First-principles data

1. F/RuAl(110), CsCl-type substrate, one adsorbed F atom per cell, 101 Å² surface cell: DFT (r2SCAN) (remark: not checked against measurements) fraction of reflected electrons with conserved in-plane wavevector 0.80, electron interband reflection coefficient 0.35
2. fcc Cu(100) with one adsorbed Si atom per cell, 102 Å² surface cell: DFT (r2SCAN) (remark: not checked against measurements) fraction of reflected electrons with conserved in-plane wavevector 0.50, electron interband reflection coefficient 0.00